First-principles data

Sc on Hf's site next to Sc on Hf's site in monoclinic HfO2 (P21/c) (charge -1, spin 1/2, about C1 symmetry, nucleus: O with 2 Sc at 2.14 to 2.17 Å and 1 Hf at 2.21 Å, with the most spin) was studied in r²SCAN on HSE06 geometries (remark: this charge is never the stable one; in a test radical the isotropic part was over 25% off the all-electron value), where its a_iso(¹⁷O) equals -86.3 MHz and its anisotropic ¹⁷O hyperfine coupling constant b (A∥ = a + 2b) equals -112 MHz.

Within r²SCAN with semicore states, a Zn atom (bonded to 5 O at 1.95 to 2.14 Å) in amorphous In-Ga-Zn oxide (In:Ga:Zn = 2:1:3) (defect-free, quenched sample 6) (remark: such values missed their lab check; a learned potential made the glass) is found to have a QCC C_Q for Zn-67 of 9.7 MHz.

Within r²SCAN on HSE06 geometries, S incorporated on the O sublattice (S_O) in rock-salt magnesium oxide (charge +3, spin 1/2, about C1 symmetry, nucleus: O with 6 Mg at 2.07 to 2.14 Å, 5.51 Å from the atom with the most spin) (remark: this charge is never the stable one; in a test radical the isotropic part was over 25% off the all-electron value) is found to have an a_iso(¹⁷O) of -3.55 MHz and an anisotropic ¹⁷O hyperfine coupling constant b (A∥ = a + 2b) of -4.66 MHz.

Interstitial Mg (Mg_i) diffusion in TaTiN2 (I41/amd, No. 141) (an ordered alloy) was studied in PBEsol on r²SCAN geometries (remark: not checked against measurements; a lower, disordered structure isn't counted), where its migration barrier Em (∥ [010]) equals 1.32 eV, its activation energy for migration in three dimensions equals 1.33 eV, its solution energy at the highest saddle point, relative to bulk Mg equals 9.61 eV, its E_int − E_min, with E_int for the true interstitial and E_min for the lowest-energy form, on a host site equals 0.81 eV and its Em for the direct interstitial mechanism, solute never residing on a host site equals 0.52 eV.

Within r²SCAN ΔSCF on r²SCAN+rVV10 geometries, an O atom (in O2; bonded to O) of reacted O3 (split into O (on N) and O2 (on Si)) on amorphous Si3N4 surface bearing 4.3 F nm⁻² and 4.3 NH nm⁻² (coverage 0.86 per nm²) (remark: its lab check passed, but had no case like this; one small patch, and a learned potential made the glass; the surface is metastable, as it has a lower form; other products may be lower; less sure, as electrons probably drifted into a level that the hole pulls down) is found to have a binding energy Eb of the oxygen 1s level with respect to the vacuum level of the surface without adsorbates (calibrated to one measured line) of 536.61 eV.

Within optB86b-vdW on r²SCAN geometries, La incorporated on the Si sublattice (La_Si) in iridium monosilicide (Pnma, No. 62) (rich limits set by the pure elements or spontaneous vacancies, ignoring other compounds) (remark: not checked against measurements; may not be converged with the cell's size) is found to have a La impurity formation energy in the Ir-rich limit, referenced to bulk La of 1.40 eV and a La impurity formation energy in the Si-rich limit, referenced to bulk La of 2.70 eV.

Within r2SCAN, cleavage through a sheet of Mo on Ir sites in the (111) plane of iridium (Fm-3m, No. 225) (3.91 Mo per nm² or 1 per 4 primitive cells of the plane, neutral cell, cut between atomic planes 2.22 Å apart) is found to have an energy per unit area to pull the two halves far apart without relaxation of 5.420 J/m^2.

Within ωB97M-V/SMD//B3LYP-D4 with 12 explicit outer waters plus a DLPNO-CCSD(T) correction found without them, H⁺ release in aqueous medium ([Ta(C2H3O2)2(OH)3] + H2O ⇄ [TaO(C2H3O2)2(OH)2(H2O)]⁻ + H⁺) (ligand, in any protonation state: acetate) (remark: the same calculation in ωB97M-V/SMD missed its lab check; the method's mean absolute error on like measurements is 1.9 log units) is found to have a −log₁₀ Ka (T = 25 °C) of -0.4.

The etch step (*O)3SiF + HF(g) → (*O)2SiF2 + *OH (HF breaking the Si-O back bond; biaxially strained by -4%) on α-cristobalite SiO2(101) surface with 4.9 single silanols/nm² (1.50 nm² cell) was studied in r²SCAN+rVV10 (remark: this method missed its lab check on barriers), where its Ea (from the adsorbed state) equals 1.62 eV, its ΔETS vs. isolated reactants equals 0.91 eV and its backward activation energy Ea,b equals 0.77 eV.

Within r2SCAN, the Ge-H pair (Ge_Y–H_i) in cubic yttria (charge 0, C1 symmetry, local vibrational mode: the highest of 3, mainly a stretch of O-H) is found to have a proportion of the vibrational mode's kinetic energy localised on the hydrogen of the defect of 0.94, a modal KE fraction (O neighbour, 1.00 Å from defect H) of 0.06 and a tilt of the defect H atom's oscillation direction away from ⟨111⟩ of 4 °.

hydrolysis of the Si–Ge bond in the SiGe cluster model Si(OH)3-Ge(SiH3)3 by H2O in aqueous solution (3 further explicit waters, in pure water, associative path) was studied in ωB97M-V/C-PCM//B3LYP-D4 (remark: this method missed its lab check; the change with temperature is unreliable; ωB97M-V's barriers for Ge and SiGe are far above those from measured etch rates), where its common logarithm of the transition-state theory (TST) rate per bond per second in pure water at 80 °C equals 0.8 and its common logarithm of the transition-state theory (TST) rate per bond per second in pure water at 160 °C equals 1.2.

Within PBEsol, wurtzite AlN alloyed with Fe at 8.33% of the cation sites (stress-free, one quasi-random Al44Fe4N48 cell, uniform polarization reversal through the layered hexagonal structure) (remark: not checked against measurements; an electronic state is unsure) is found to have an energy barrier for polarization reversal of 174.2 meV per formula unit, a relative energy of the reversed state (initial state = 0, dopants not redistributed) of 0.0 meV per formula unit and a c-axis spontaneous polarization, half the polarization change on switching of 133.3 μC/cm².

inward diffusion of F at the Sc-terminated ScSi(010) surface (axes c < a < b, 1.7 F atoms/nm², from its most stable site on the surface to that up to 2.15 Å deep) was studied in RPBE on rescaled rev-vdW-DF2 geometries (remark: not checked against measurements; the saddle leads to a state with a displaced host atom), where its overall energy barrier without zero-point correction equals 3.70 eV.

Within r²SCAN ΔSCF on r²SCAN+rVV10 geometries, an F atom (bonded to Si of the surface; 2.0 Å below the adsorbate-free surface's top heavy atom) of reacted SF4 (split into F2S (with no bond to the surface) and 2 × F (on Si)) on Si(100)-(2×1), with one Cl on each dimer atom (coverage 0.85 per nm²) (remark: not checked against measurements; other products may be lower) is found to have an EB(F 1s) minus mean EB of the 4 F bonded to S in gaseous SF4 of -2.83 eV, an initial-state effect on the fluorine 1s binding-energy shift with respect to F bound to S in gas-phase SF4, an average over 4 such atoms of -0.50 eV and a ΔBE_final(F 1s) vs. F bonded to S in gas-phase SF4, averaged over 4 atoms of this kind of -2.33 eV.

An O atom (bonded to 2 Ga and 1 Zn; 3.60 Å from the defect) at an O vacancy holding two H (charge 0; as two H on metals; the missing O was bonded to 3 Ga; nearest metals Ga at 1.7 Å, Ga at 1.9 Å, Ga at 2.1 Å, Zn at 2.9 Å and Ga at 3.0 Å) in a-Ga-Zn-O (cation ratio Ga:Zn = 5:1) was studied in LAK on r²SCAN geometries (remark: such values missed their lab check; a learned potential made the glass), where its ¹⁷O QCC (C_Q) equals 5.21 MHz.

the gas-phase ion-pair formation e⁻ + WO2(NMe2) → WO2⁻ + NMe2⁺ (rearranged) + e⁻ was studied in B2GP-PLYP-D3(BJ)//ωB97X-D3(BJ) (remark: not checked against measurements; spin-contaminated), where its thermochemical threshold Eth(0 K) equals 8.21 eV.